Simulation summary

| Compound | Space group | System | Functional | Remark | Room-temperature resistivity [micro-ohm cm] |
|---|---|---|---|---|---|
| VWCN | Pm, monoclinic | same cell size and shape as TaWCN | DFT-r2SCAN | doubtful | 32.7 |
| Zr$_{3}$Nb$_{3}$N$_{4}$ | R32, rhombohedral | - | DFT-r2SCAN | doubtful | 163.1 |
| WV4C5 | P-6m2 | - | DFT-PBEsol | doubtful | 83.7 |
| Ti$_{2}$InGa | P4/mmm, tetragonal | - | DFT-PBEsol | - | 18.1 |
| AgAl$_{7}$ | Cmmm, orthorhombic | same cell size and shape as CuAl$_{7}$ | DFT-PBEsol | - | 5.3 |
| Zn3GaO4 | I-42m | - | DFT-PBEsol | - | 17.6 |
| LaYGa$_{2}$Si$_{2}$ | P$\bar{3}$m1, trigonal | same cell size and shape as LaYGa$_{2}$Al$_{2}$ | DFT-PBEsol | - | 42.0 |
| La$_{4}$SiGeS$_{2}$ | I$\bar{4}$m2, tetragonal | - | DFT-PBEsol | doubtful | 87.1 |
| Zr$_{3}$N$_{2}$ | R$\bar{3}$c, rhombohedral | - | DFT-r2SCAN | - | 44.4 |
| HfAl$_{2}$Si | Cmcm, orthorhombic | - | DFT-r2SCAN | - | 18.5 |
| HfZr$_{2}$N$_{2}$ | Immm, orthorhombic | - | DFT-r2SCAN | - | 40.4 |
| PtAu2In | I-4m2 | - | DFT-r2SCAN | - | 10.9 |
| RuIr2Cu | P4/mmm | - | DFT-r2SCAN | - | 10.9 |
| MoPd | Pmma | - | DFT-PBEsol | - | 18.4 |
| SrIrZn$_{2}$ | R3m, rhombohedral | - | DFT-r2SCAN | - | 33.0 |
| Ba$_{4}$AuGa | P4/mmm, tetragonal | - | DFT-r2SCAN | - | 77.9 |